Simulation summary

[HSE06-D3(BJ)//r²SCAN+rVV10] dried a-SiO2 with strained, exposed Si sites and 1.4 free OH/nm², reaction [C2H6N]* + MoO2Cl2 → Cl* + [C2H6N]MoO2Cl at a full inhibitor layer of (dimethylamino)trimethylsilane (bound by SiMe3(NMe2) → SiC3H9* + C2H6N*; 0.7 per nm²), 1.45 nm² cell (remark: not checked against measurements; one patch of a glass that a learned potential made; the slab has a lower form): transition-state energy (relative to the separated reactants) = 1.08 eV, activation barrier (from the adsorbed state) = 2.10 eV, reaction energy (from the separated reactants to the adsorbed products) = -0.87 eV, reaction energy (from the separated reactants to the separated products) = 0.04 eV